| compound | space group | case | method | result |
|---|---|---|---|---|
| GdPt3 | Pm-3m | at the lattice parameters of GdIr3 | WC | density of states within about 0.2 eV of the Fermi level 0.623 states/eV per atom; mean Fermi velocity 4.387 10⁵ m/s; spin polarisation near the Fermi level -3.12 %; largest spin moment on one atom 6.927 μB |
| CsLuS2 | R-3m | - | revTPSS | computed smallest direct gap 2.632 eV |
| In3Sb3SeTe8 | Cm | (001)-plane biaxial strain: -1.6% | PBE+D3(BJ) | energy relative to the unstrained cell 3.105 meV/atom; mean in-plane stress, positive in tension -1.030 GPa |
| AgTaO3 | R-3c | - | revTPSS | electron effective mass 0.45 electron masses |